DFT results

At the PET-MAD-S 1.6+D3(BJ) (machine-learned potential) level, tetragonal SrMoSe4 (#88) shows a c44 of 14.47 GPa, a Voigt-Reuss-Hill Poisson ratio ν_VRH of 0.345, an isotropic aggregate VP of 3.305 km/s, a transverse sound velocity vt of the polycrystalline aggregate of 1.607 km/s and a Debye temperature from elastic constants of 175.6 K. According to PET-OMAD-S (machine-learned potential), Ga4B3As7 (R3m) has a c44 of 44.56 GPa, a Voigt-Reuss-Hill Poisson ratio ν_VRH of 0.254, an estimated Vickers hardness (empirical correlation) of 7.491 GPa, an isotropic aggregate VP of 5.316 km/s, a transverse sound velocity vt of the polycrystalline aggregate of 3.055 km/s and a Debye temperature from elastic constants of 380.9 K. According to DFT (PBEsol), Pb2SbI (R-3m) has a c44 of 26.86 GPa, a Voigt-Reuss-Hill Poisson ratio ν_VRH of 0.283, an isotropic aggregate VP of 2.754 km/s, a transverse sound velocity vt of the polycrystalline aggregate of 1.514 km/s and a Debye temperature from elastic constants of 154.0 K. According to rVV10, rhombohedral MgTl2Se4 (#166) has a c44 of 7.82 GPa and a Voigt-Reuss-Hill Poisson ratio ν_VRH of 0.344. At the MACE-MPA-0 (machine-learned potential) level, tetragonal Ti2Pt2Ag2InAl (#115) shows a c44 of 67.38 GPa, a Voigt-Reuss-Hill Poisson ratio ν_VRH of 0.387, an isotropic aggregate VP of 4.177 km/s, a transverse sound velocity vt of the polycrystalline aggregate of 1.796 km/s and a Debye temperature from elastic constants of 236.3 K. According to PET-OMat-S (machine-learned potential), ZrGe4SiN8 (R3m) has a c44 of 119.5 GPa, a Voigt-Reuss-Hill Poisson ratio ν_VRH of 0.231, an isotropic aggregate VP of 7.919 km/s, a transverse sound velocity vt of the polycrystalline aggregate of 4.684 km/s and a Debye temperature from elastic constants of 702.1 K. At the PET-MAD-S 1.6+D3(BJ) (machine-learned potential) level, tetragonal MgCdZn2Se4 (#121) shows a c44 of 29.70 GPa, a Voigt-Reuss-Hill Poisson ratio ν_VRH of 0.328, an isotropic aggregate VP of 4.156 km/s, a transverse sound velocity vt of the polycrystalline aggregate of 2.100 km/s and a Debye temperature from elastic constants of 241.1 K. At the PET-MAD-S 1.6 (machine-learned potential) level, rhombohedral Ge4SnTe5 (#166) shows a c44 of 49.86 GPa, a Voigt-Reuss-Hill Poisson ratio ν_VRH of 0.217, an isotropic aggregate VP of 3.747 km/s, a transverse sound velocity vt of the polycrystalline aggregate of 2.253 km/s and a Debye temperature from elastic constants of 245.0 K. According to SevenNet-l3i5 (machine-learned potential), trigonal Hf2ZrCN2 (#156) has a c44 of 137.6 GPa, a Voigt-Reuss-Hill Poisson ratio ν_VRH of 0.276, an isotropic aggregate VP of 6.154 km/s, a transverse sound velocity vt of the polycrystalline aggregate of 3.423 km/s and a Debye temperature from elastic constants of 492.9 K. According to MACE-MPA-0 (machine-learned potential), tetragonal Hf8In (#139) has a c44 of 68.67 GPa, a maximum phonon frequency at Γ (simulation cell) of 124.9 cm⁻¹, a Voigt-Reuss-Hill Poisson ratio ν_VRH of 0.336, an isotropic aggregate VP of 3.618 km/s, a transverse sound velocity vt of the polycrystalline aggregate of 1.798 km/s and a Debye temperature from elastic constants of 213.9 K. At the MACE-MPA-0 (machine-learned potential) level, tetragonal Ti4HfC4 (#87) shows a c44 of 142.4 GPa, a Voigt-Reuss-Hill Poisson ratio ν_VRH of 0.223, an isotropic aggregate VP of 8.077 km/s, a transverse sound velocity vt of the polycrystalline aggregate of 4.822 km/s and a Debye temperature from elastic constants of 698.8 K. At the DFT (LDA) level, cubic MgTaCu2 (#225) shows a c44 of 100.5 GPa, a Voigt-Reuss-Hill Poisson ratio ν_VRH of 0.312, an isotropic aggregate VP of 5.021 km/s, a transverse sound velocity vt of the polycrystalline aggregate of 2.625 km/s and a Debye temperature from elastic constants of 363.3 K. At the PET-OMat-S (machine-learned potential) level, tetragonal Au2AgZn (#123) shows a c44 of 40.18 GPa, a Voigt-Reuss-Hill Poisson ratio ν_VRH of 0.404, an isotropic aggregate VP of 3.195 km/s, a transverse sound velocity vt of the polycrystalline aggregate of 1.284 km/s and a Debye temperature from elastic constants of 168.3 K. At the SevenNet-l3i5 (machine-learned potential) level, tetragonal AgCuTl2S4 (#121) shows a c44 of 16.83 GPa, a Voigt-Reuss-Hill Poisson ratio ν_VRH of 0.379, an isotropic aggregate VP of 3.379 km/s, a transverse sound velocity vt of the polycrystalline aggregate of 1.490 km/s and a Debye temperature from elastic constants of 171.9 K. According to SevenNet-0 (machine-learned potential), YSc3Ag4 (P4/mmm) has a c44 of 18.72 GPa, a Voigt-Reuss-Hill Poisson ratio ν_VRH of 0.412, an isotropic aggregate VP of 3.686 km/s, a transverse sound velocity vt of the polycrystalline aggregate of 1.428 km/s and a Debye temperature from elastic constants of 173.6 K. According to PET-OMat-S (machine-learned potential), PtNi4Al5 (P4/mmm) has a c44 of 105.7 GPa and a Voigt-Reuss-Hill Poisson ratio ν_VRH of 0.332. At the MACE-MPA-0 (machine-learned potential) level, tetragonal PdAuSn4 (#123) shows a c44 of 15.09 GPa, a Voigt-Reuss-Hill Poisson ratio ν_VRH of 0.377, an isotropic aggregate VP of 3.350 km/s, a transverse sound velocity vt of the polycrystalline aggregate of 1.491 km/s and a Debye temperature from elastic constants of 171.3 K. According to MACE-MPA-0 (machine-learned potential), tetragonal Ta3NbMo2 (#123) has a c44 of 36.81 GPa, a Voigt-Reuss-Hill Poisson ratio ν_VRH of 0.386, an isotropic aggregate VP of 4.850 km/s, a transverse sound velocity vt of the polycrystalline aggregate of 2.089 km/s and a Debye temperature from elastic constants of 271.4 K. At the MACE-MPA-0 (machine-learned potential) level, Ga4GeSb2Te (I-42m) shows a c44 of 32.39 GPa, a Voigt-Reuss-Hill Poisson ratio ν_VRH of 0.289, an isotropic aggregate VP of 3.885 km/s, a transverse sound velocity vt of the polycrystalline aggregate of 2.117 km/s and a Debye temperature from elastic constants of 229.8 K. According to SevenNet-l3i5+D3(BJ) (machine-learned potential), CdGa2GeO6 (P-3m1) has a c44 of 25.07 GPa and a Voigt-Reuss-Hill Poisson ratio ν_VRH of 0.308. At the PET-OMAD-S+D3(BJ) (machine-learned potential) level, rhombohedral In2GaAlSb4 (#160) shows a c44 of 19.70 GPa, a Voigt-Reuss-Hill Poisson ratio ν_VRH of 0.298, an estimated Vickers hardness (empirical correlation) of 3.487 GPa, an isotropic aggregate VP of 3.810 km/s, a transverse sound velocity vt of the polycrystalline aggregate of 2.043 km/s and a Debye temperature from elastic constants of 217.4 K. According to PET-OMat-S (machine-learned potential), tetragonal K2CaCdSb2 (#115) has a c44 of 9.18 GPa, a Voigt-Reuss-Hill Poisson ratio ν_VRH of 0.256, an isotropic aggregate VP of 3.124 km/s, a transverse sound velocity vt of the polycrystalline aggregate of 1.788 km/s and a Debye temperature from elastic constants of 180.0 K. According to AM05, cubic W3Rh (#221) has a c44 of 153.8 GPa, a Voigt-Reuss-Hill Poisson ratio ν_VRH of 0.363, an isotropic aggregate VP of 4.996 km/s, a transverse sound velocity vt of the polycrystalline aggregate of 2.318 km/s and a Debye temperature from elastic constants of 315.4 K. According to DFT (r2SCAN), TaRu2Ti (Fm-3m) has a c44 of 93.64 GPa, a Voigt-Reuss-Hill Poisson ratio ν_VRH of 0.346, an isotropic aggregate VP of 5.558 km/s, a transverse sound velocity vt of the polycrystalline aggregate of 2.698 km/s and a Debye temperature from elastic constants of 364.9 K.